Within GGA-PBEsol, interstitial B in 3C-carborundum (F-43m, No. 216) (net charge +3 e) is found to have a distance from B to C (the 4 nearest C) of 1.75 Å, a stretching force constant between B and C (the 4 nearest C) of 1.8 eV/Å², a distance from B to Si (the 6 nearest Si) of 2.30 Å and a stretching force constant between B and Si (the 6 nearest Si) of 5.5 eV/Å².